First-principles data

Tl2MgTe2 (No. 72)
functional: DFT-HSE06
calculated minimum direct energy gap: 1.89 eV
calculated E_g^SOC: 1.52 eV

MgIrO4 (No. 65)
functional: PBE0
calculated minimum direct energy gap: 1.61 eV
D_calc: 7.20 g/cm3
energy relative to competing phases: 85 meV atom⁻¹